Calculated properties

crystal  symmetry  case  theory  calculated band gap Eg [eV]  measured
AgInBi (010)  Imm2  8.4 Å film  r²SCAN  0.00  -
WMoTe4  -  sheet  HSE06@PBE  1.62  -
tetragonal SiS2 (110)  I-42d  8.0 Å film  HSE06@PBE  3.47  -
alpha-quartz GeO2  P3_221  -  GGA-PBEsol  3.36  band gap = 6.6 eV (hexagonal, quartz type)
Hg2AlIn3Se8  C2  -  GGA-PBEsol  0.69  -
TaW2N3 (10-10)  P-62c  4.3 Å film  GGA-PBEsol  0.00  -
rutile HfO2 (001)  -  8.0 Å film  HSE06@PBE  4.77  HfO2 (phase not stated): band gap = 6.0 eV (gate dielectric)
Na4O12IBr3  R3  -  HSE03  5.39  -